Simulation summary

Crystal, Symmetry, System, Method, Remark, Result
cubic SrTiO3 (Pm-3m) with Zr at 6.25% of the Ti positions and a dopant density of 1.0 × 10²¹ /cm³, -, "periodic dopants in charge state q = 0, undoped lattice parameters from r2SCAN", r2SCAN, not checked against measurements; forms that distort the whole host were lower, mean linear lattice strain if the cell were freed 0.392 %; linear lattice strain per dopant density 3.74 Å³; calculated change in the band gap from the dopants' lattice strain alone -0.026 eV
P on Si's site near the interface of SiO2 on Si(001) (model 3), -, "1.5 Å into the amorphous SiO2 from interface 2, at a site bonded to 4 O, Fermi level at the VBM of Si, against black P and Si", r2SCAN, one site in one model; includes a wider rearrangement of the stack; not converged with the cell's size; not checked against measurements, formation energy (charge -1) 5.54 eV
anatase titania, -, "complex of a nitrogen dopant on an oxygen site and a nitrogen dopant on an oxygen site (NO–NO), charge state +1, total spin 1/2, point group approx. Cs", HSE06, this charge is never the stable one, net spin on all the N atoms 0.71 electrons; net spin on all the O atoms 0.08 electrons; net spin on all the Ti atoms 0.21 electrons
Si0.5Ge0.5(100)(2×1) with two H per dimer (one on each atom), -, "etch step (*Ge)2(*SiH)Ge• + SF4(g) → (*Ge)2(*SiH)GeF + SF3(g) (the dangling bond taking F from SF4), 1.22 nm² supercell", r2SCAN+rVV10, one random arrangement of the alloy, Ge-F distance at the transition state (a bond that the reaction forms) 2.27 Å; F-S distance at the transition state (a bond that the reaction breaks) 1.90 Å; lower bound on the transition state's imaginary frequency 271 cm-1
amorphous In-Ga-Zn-O (In:Ga:Zn = 3:2:1), -, "O atom (bonded to 2 In and 2 Ga; 3.71 Å from the defect) at an O vacancy (charge +2; the missing O was bonded to 2 In, 1 Ga and 1 Zn; nearest metals In at 2.4 Å, In at 2.5 Å, Ga at 2.6 Å, Zn at 2.9 Å and Zn at 3.0 Å)", r2SCAN, "not checked against measurements; a learned potential made the glass; without the cell's charged background, about 0.2 eV higher per unit of positive charge; with the core hole its sign may differ", initial-state O 1s binding-energy shift (relative to its element's mean in the defect-free film) 0.26 eV; initial-state O 1s binding-energy shift (relative to the same atom without the defect) 0.11 eV
gas-phase protolysis Cu(hfac)(cod) + HI → Cu(cod)I + Hhfac, -, "Hhfac: hexafluoroacetylacetone (enol), cod: 1,5-cyclooctadiene, hfac: hexafluoroacetylacetonate", ωB97X-D3(BJ), -, reaction entropy at 298 K and 1 bar 50.6 J/(mol K); zero-point contribution to the reaction enthalpy 14.8 kJ/mol
chd adsorbed on Ir(111) precovered with 1.9 (Cp) per nm², -, "1.61 nm² cell, chd: 1,3-cyclohexadiene", rev-vdW-DF2, this method missed its lab check on clean surfaces; the layer has a lower arrangement that the search missed, adsorption energy (negative if bound) -2.16 eV
(0001) surface of β-Si3N4 with NH2 and NH coverages of 6.0 and 6.0 nm⁻², -, "Cl atom (in Cl2OV; bonded to V; one of 2 alike) of the adsorbed product of the step N-H* + VOCl3 → N-VOCl2* + HCl, θ = 0.67 nm⁻²", r2SCAN+rVV10, the product may have lower forms, bond length Cl-V 2.18 Å; height above the adsorbate-free surface's top heavy atom 2.7 Å
the gas-phase ligand exchange MoH2(O)Cl2 + SiH4 → MoH3(O)Cl + SiH3Cl, -, -, ωB97X-D3(BJ), -, reaction entropy at 298 K and 1 bar 15.5 J/(mol K); zero-point contribution to the reaction enthalpy 2.0 kJ/mol
C-type yttria, -, "antimony dopant on an yttrium site (SbY), Y site with 6 O ligands, mean bond length 2.28 Å, net spin moment 1 μB when the charge is +1 and 0 μB when it is 0", r2SCAN, one charge is never the lowest (negative U); such values missed their lab check, "relaxation energy (charge +1, from the geometry of charge 0) 1.25 eV; Huang Rhys factor (charge +1, from the geometry of charge 0) 33; effective phonon energy (charge +1, along the +1/0 configuration coordinate) 33 meV; relaxation energy (charge 0, from the geometry of charge +1) 1.31 eV; Huang Rhys factor (charge 0, from the geometry of charge +1) 35; effective phonon energy (charge 0, along the +1/0 configuration coordinate) 33 meV"
In2S2Se quintuple layer of α-In2Se3 type (S-In-Se-In-S from the top), -, "in a form with sixfold metals and the middle anion off-centre, on its own relaxed lattice", PBEsol, not checked against measurements, energy relative to the polar form -104.99 meV per 5-atom cell
amorphous In-Ga-Zn-O (In:Ga:Zn = 1:4:1), -, "O atom (bonded to 3 Ga; 2.96 Å from the defect) at an O vacancy (charge +2; the missing O was bonded to 2 Ga and 2 Zn; nearest metals Ga at 2.0 Å, Zn at 2.4 Å, Ga at 2.8 Å, Zn at 2.9 Å and Zn at 3.3 Å)", r2SCAN, "not checked against measurements; a learned potential made the glass; without the cell's charged background, about 0.2 eV higher per unit of positive charge; with the core hole its sign may differ", initial-state O 1s binding-energy shift (relative to its element's mean in the defect-free film) 0.76 eV; initial-state O 1s binding-energy shift (relative to the same atom without the defect) 0.51 eV
c-boron nitride, -, "complex of a carbon dopant on a nitrogen site and a carbon dopant on a nitrogen site (CN–CN), charge -1, spin 1/2, about C2v symmetry, nucleus: B with 2 N at 1.55 Å and 2 C at 1.62 Å, 1.62 Å from the atom with the most spin", HSE06, -, quadrupole coupling eQVzz/h of ¹¹B -0.70 MHz; field-gradient asymmetry η 0.14; net spin on the atom (in its Voronoi cell) 0.129 electrons; net s spin on the atom (in its PAW sphere) 0.001 electrons; net p spin on the atom (in its PAW sphere) 0.111 electrons
"ZrF4 (β polymorph), (100) surface", -, "reaction Zr* + 4 F* + PEt3(g) → Zr vacancy + ZrF4(PEt3)(g) at a top Zr atom (originally bonded to 6 F), surface unit cell of 1.54 nm²", rev-vdW-DF2//r2SCAN+rVV10, not checked against measurements, overall reaction energy per atom removed 1.72 eV
otherwise hydrogen-terminated Si(110) surface, -, "band of the rock of CH3 bonded to Si (mixed with the rock of CH3 bonded to Ga; 2 modes per cell) at the reacting site after the step Ga(CH3)3(g) → Ga(CH3)2* + CH3* (at two bonded surface atoms (bare Si and bare Si)), 1.3 nm² supercell", rev-vdW-DF2, not checked against measurements; the product may have lower forms, "infrared intensity (per cell, field normal to the surface) 18 km/mol"
monoclinic gallium(III) oxide, -, "complex of a calcium dopant on a gallium site and a zirconium dopant on a gallium site (CaGa–ZrGa), charge 0, on the Ga site with 6 O at 1.94 to 2.07 Å, atom: Ca with 6 O at 2.16 to 2.35 Å, part of the defect", r2SCAN ΔSCF, "such values missed their lab check, which had only other elements", core-level Ca 2p binding-energy shift (relative to Ca on Ga's site at charge -1) 0.50 eV; initial-state part of the Ca 2p shift (relative to Ca on Ga's site at charge -1) 0.52 eV; final-state (screening) part of the Ca 2p shift (relative to Ca on Ga's site at charge -1) -0.02 eV
Ru diffusion along the coincidence interface between Cu (111) and Ti (0001), -, "coincidence lattice with 4:3 surface cells, θ = 30°, ε(Ti) = -0.6%, -0.6%", PBEsol, "the same calculation in r2SCAN missed its lab check; an idealized interface; metastable, as the host can rebuild around the defect", migration barrier of the pair of substitutional Ru and a vacancy on Cu sites (along [-101]) 1.16 eV; migration barrier of the pair of substitutional Ru and a vacancy on Cu sites (along [1-21]) 1.16 eV
tantalum mononitride, P-6m2, "rhodium diffusion via vacancies, on the N sublattice, in a pair with one N vacancy", r2SCAN, not checked against measurements, solute-vacancy binding energy (positive if they attract) 1.16 eV
Hf(N(CH3)2)(NH3)Cp adsorbed on Hf/N-terminated HfN(100), -, -, rev-vdW-DF2, this method missed its lab check, "formation energy (against Hf(s), CH4(g), NH3(g) and H2(g)) 4.48 eV"
aqueous Ge-O scission with H3PO4 as the etching species (Ge(OH)F2-OSiH3 cluster for SiGe oxide), -, "explicit solvation by 3 further H2O, 1 mol dm⁻³ etchant, by an associative mechanism", LC-ωPBE-D3(BJ)/SMD//B3LYP-D4, "this method missed its lab check; in ωB97M-V/SMD it lies below a neighboring minimum, so is no barrier from that side", "Gibbs energy of the third transition state relative to the separated reactants (H transfer, 25 °C) -10.8 kJ/mol; Gibbs energy of the fourth transition state relative to the separated reactants (H transfer, 25 °C) 3.6 kJ/mol"
diamond-cubic germanium, -, "complex of a substitutional carbon impurity and a substitutional nitrogen impurity (CGe–NGe), lowest-energy configuration for each charge state", r2SCAN, -, transition level above valence band (0/-1) 0.17 eV; pressure coefficient of the transition level's height above the valence band (0/-1) -1 meV/GPa; pressure coefficient of the transition level's depth below the conduction band (0/-1) 48 meV/GPa
single Ca interstitial in silicon-rich amorphous SiN:H with 13% H content, -, "ensemble mean over amorphous models, lowest-energy site in each", HSE06 on r2SCAN geometries, "not checked against measurements; the glass is a bond-switching model; a charge between them is left out, as it didn't stay on the guest", transition level above valence band (+2/0) 1.57 eV
the reaction AlH(CH3)Cl* → Al(CH3)Cl* + H* on Al-terminated NiAl(100), -, -, harmonic transition-state theory on RPBE//rev-vdW-DF2, -, "log10 of the forward rate constant in s⁻¹ (200 °C) 9.4; log10 of the forward rate constant in s⁻¹ (300 °C) 10.1; log10 of the forward rate constant in s⁻¹ (400 °C) 10.5; log10 of the backward rate constant in s⁻¹ (300 °C, per site at unit coverages) 9.1; log10 of the reaction probability per collision from the gas (300 °C) 0.0"
Ti2AlC, P63/mmc, Cd migration by the interstitial mechanism, RPBE on r2SCAN geometries, not checked against measurements, migration barrier (within the (001) plane) 0.24 eV; solution energy at the highest saddle (against bulk Cd) 1.87 eV
a-SiO2 with OH:Si = 1:6 (Si36O75H6 cell), -, "reaction Si-O + CH3OH → Si-OCH3 + H-O of one molecule with one Si-O bond, arithmetic mean across 3 typical bonds", r2SCAN on r2SCAN+rVV10 geometries, the same calculation in r2SCAN+rVV10 missed its lab check on reaction energies; the glass is a bond-switching model; at some sites it includes a lasting rearrangement of the glass, "reaction energy (from the free gas and the empty glass, negative if favourable) 1.03 eV"
"vacancy-compensated Y-doped Pca2₁ Hf0.5Zr0.5O2, Y on 12.5% of cation sites and vacancies on 3.12% of O sites", -, "(001) thin film, in-plane biaxial strain +2%, one Hf14Zr14Y4O62 quasirandom supercell, homogeneous ferroelectric switching along the polar/spacer layer-exchange path", HSE06 on r2SCAN+rVV10 geometries, -, calculated band gap (at the transition state) 5.4 eV
single Bi adatom at an A step (with a square microfacet) of Pd(111), -, -, PBEsol, -, distance to the nearest Pd atom (at the step's foot) 2.70 Å; Bader charge (at the step's foot) 0.62 e; magnitude of its Hirshfeld spin moment (at the step's foot) 0.00 μB
"Al(CH3)3 adsorbed on the CH2CHCH2-precovered (3.3 nm⁻²), Al/Co-terminated CoAl(110) surface", -, 0.91 nm² surface supercell, r2SCAN+rVV10//rev-vdW-DF2, the same calculation in rev-vdW-DF2 missed its lab check on clean surfaces; an adsorbed state may be short-lived; it may split as it lands; the slab's lower magnetic state isn't used, change in adsorption energy from the clean surface (positive if weaker) 0.44 eV
"vacancy-compensated Zn-doped Pca2₁ Hf0.5Zr0.5O2, Zn on 3.12% of cation sites and vacancies on 1.56% of O sites", -, "(111) thin film, in-plane biaxial strain +2%, one Zr16Hf15ZnO63 quasirandom supercell, homogeneous ferroelectric switching along the polar/spacer layer-exchange path", r2SCAN+rVV10, not checked against measurements; another path to the same state is lower, switching barrier 67.4 meV per formula unit
reaction Ru(cymene)(chd)* → Ru(cyclo[C(CH(CH2)(CH3))CHCHC(CH3)CHCH])(chd)* + H* on Ru(10-15) precovered with 11.8 H per nm², -, "1.69 nm² cell, chd: 1,3-cyclohexadiene, cymene: p-cymene", harmonic transition-state theory on RPBE//rev-vdW-DF2, "the barrier may be far too high, as the path may not begin at the reactant's lowest pose; may be too fast, as any rise to the separated fragments isn't counted", "log10 of the reaction probability per collision from the gas (300 °C, if the layer doesn't block it) -22.3"
"hydroxylated HfO2(-111) of the monoclinic phase, with 2.3 terminal and 2.3 bridging OH groups per nm²", -, "reaction O-H* + Si3H8 → O-SiH2(SiH3)* + SiH4 (first ligand exchange), 1.31 nm² surface cell", r2SCAN+rVV10, -, "Hirshfeld charge of the reacting H atom (at the transition state) 0.09 e; highest occupied level of the slab (after the step, with any gaseous product gone, relative to vacuum) -6.88 eV; lowest unoccupied level of the slab (after the step, with any gaseous product gone, relative to vacuum) -2.06 eV; change in the cell's outward dipole (after the step, with any gaseous product gone, from the surface before the step) 0.09 e Å"
a-InGaZnO4 slab with a surface OH concentration of 6.9 per nm², -, "reaction O-H* + SnBr4 → O-SnBr3* + HBr (first ligand exchange), 1.16 nm² surface cell", r2SCAN+rVV10, not checked against measurements; one patch of a glass that a learned potential made; other bonds change too, "reaction energy (from the separated reactants to the separated products) -0.51 eV; reaction energy (from the separated reactants to the adsorbed products, before desorption) -0.92 eV; desorption energy of the gaseous product 0.41 eV"